Calculated properties

KAlF4 (I-4m2), (100) surface, 7.3 Å film | PBE+D3(BJ) | ionization potential: 8.9 eV
monoclinic AgInI4 (silver indium iodide) (P2/m), two-dimensional crystal, 1-layer slab | HSE06@PBE | ionization potential: 6.3 eV
Ge1 Mg1 O4 Sn2, two-dimensional crystal | SCAN (remark: doubtful) | ionization potential: 5.6 eV
orthorhombic LiCuBr2 (lithium copper bromide) (Pmn21), (100) surface, 6.0-Å-thick slab | PBE | ionization potential: 5.2 eV